{"formula": "GeSi₃", "sg": "R3̄", "case": "biaxially strained by +0.5% in the (0001) plane", "xc": "DFT-r2SCAN", "remark": "doubtful: the average over energy may be far from the value at the Fermi level itself, and can even change the other way", "DOS near EF (about ±0.2 eV) [states/eV per atom]": 0.064}
{"formula": "LaCuGa₆", "sg": "P4/mmm", "xc": "r2SCAN+SOC", "DOS near EF (about ±0.2 eV) [states/eV per atom]": 0.206}
{"formula": "Sc₂Au₃In₂", "sg": "R3̄m", "case": "with the lattice vectors of Sc₂Rh₃In₂", "xc": "N12", "DOS near EF (about ±0.2 eV) [states/eV per atom]": 0.572}
{"formula": "Co₂AlSi", "sg": "Fm3̄m", "case": "biaxially strained by -0.8% in the (110) plane", "xc": "r2SCAN+SOC", "DOS near EF (about ±0.2 eV) [states/eV per atom]": 0.250, "maximum site-projected spin moment [Bohr magnetons]": 0.712, "magnitude of the largest atomic orbital magnetic moment [Bohr magnetons]": 0.015}
{"formula": "Ta2WAl", "sg": "P4/mmm", "xc": "LAK", "DOS near EF (about ±0.2 eV) [states/eV per atom]": 0.487, "average Fermi velocity [10⁵ m/s]": 3.599}
{"formula": "Ti₂Rh₂Co₃Ni", "sg": "Fmmm", "case": "ε_[001] = -1.2%, uniaxial", "xc": "WC", "DOS near EF (about ±0.2 eV) [states/eV per atom]": 1.130}
{"formula": "GaAl₄P₄Bi", "sg": "R3m", "xc": "DFT-HSE06", "DOS near EF (about ±0.2 eV) [states/eV per atom]": 0.054}
{"formula": "Ti₂CN", "sg": "Pmma", "xc": "rev-vdW-DF2", "DOS near EF (about ±0.2 eV) [states/eV per atom]": 0.438}
{"formula": "NbGa", "sg": "Cmcm", "xc": "mBEEF", "DOS near EF (about ±0.2 eV) [states/eV per atom]": 0.247, "average Fermi velocity [10⁵ m/s]": 4.488}
{"formula": "NiSn₄", "sg": "I4/mmm", "case": "biaxially strained by -1.2% in the (001) plane", "xc": "DFT-PBEsol", "DOS near EF (about ±0.2 eV) [states/eV per atom]": 0.461, "average in-plane stress (tensile positive) [GPa]": -2.085}
{"formula": "Nb₂GaAl₃", "sg": "R3̄m", "case": "9 GPa", "xc": "DFT (LDA)", "DOS near EF (about ±0.2 eV) [states/eV per atom]": 0.522}
{"formula": "Ti₃Mo₃Al₂", "sg": "Pmm2", "xc": "r2SCAN+D3(BJ)+SOC", "DOS near EF (about ±0.2 eV) [states/eV per atom]": 1.252}
{"formula": "HfAgSn₂", "sg": "P4/mmm", "xc": "rMS-RPBEl", "DOS near EF (about ±0.2 eV) [states/eV per atom]": 0.432, "average Fermi velocity [10⁵ m/s]": 5.868}
{"formula": "CaLa₂Zn₃", "sg": "P4/mmm", "xc": "HISS", "DOS near EF (about ±0.2 eV) [states/eV per atom]": 0.638}
{"formula": "InMnP", "sg": "P4/nmm", "xc": "DFT (LDA)", "DOS near EF (about ±0.2 eV) [states/eV per atom]": 0.818}
{"formula": "VZn₂", "sg": "P6/mmm", "case": "with the lattice vectors of VCu₂", "xc": "v2-sregTM", "DOS near EF (about ±0.2 eV) [states/eV per atom]": 0.829, "average Fermi velocity [10⁵ m/s]": 3.543, "spin polarisation near the Fermi level [%]": 32.00, "maximum site-projected spin moment [Bohr magnetons]": 1.148}